First-principles data

crystal	symmetry	system	functional	energy relative to the unstrained cell [meV/atom]	mean in-plane stress, positive in tension [GPa]
In6P4AsSb	#156	under biaxial strain of -2% in the (0001) plane	PET-MAD-S 1.6 (machine-learned potential)	8.495	-2.532